r²SCAN run on orthorhombic La6Ni2Cu [No. 71] finished: DOS at the Fermi level = 0.91 per eV per atom
r²SCAN run on hexagonal Cs3Ga2F9 [No. 194] finished: average Bader volume of Cs = 33.9 Å3, average Bader volume of Ga = 6.8 Å3, average Bader volume of F = 15.3 Å3
r²SCAN+SOC run on monoclinic CoAsO4 [No. 12] finished: valence-band spin-splitting energy = 0.00 meV, k-linear spin-splitting coefficient of the valence band = 0.00 eV Å, conduction band spin-splitting energy = 0.00 meV, conduction band spin splitting parameter α_c = 0.00 eV Å
r²SCAN run on monoclinic La2PtAgZn [No. 11] finished: imaginary part of the interband dielectric function at 0.5 eV = 88, imaginary part of the interband dielectric function at 0.75 eV = 57, imaginary part of the interband dielectric function at 1 eV = 42, imaginary part of the interband dielectric function at 1.25 eV = 29, imaginary part of the interband dielectric function at 1.5 eV = 21, imaginary part of the interband dielectric function at 2 eV = 14
r²SCAN run on tetragonal SrScIn2 [No. 123] finished: heat of formation = -0.4 eV/atom
r²SCAN+rVV10 run on orthorhombic OF2 [No. 62] finished: convex hull distance ΔE_hull = 82 meV per atom, crystal binding energy relative to isolated atoms = 1.57 eV/atom, volumetric mass density = 2.28 g/cm³
r²SCAN run on rhombohedral Zr3C2 [No. 166] finished: DOS at the Fermi level = 0.42 per eV per atom
r²SCAN run on tetragonal Ba2Rh3IrSb4 [No. 115] finished: mean Bader effective charge Q_B of Ba = 1.27 e, mean Bader effective charge Q_B of Rh = -0.71 e, mean Bader effective charge Q_B of Ir = -0.88 e, mean Bader effective charge Q_B of Sb = 0.12 e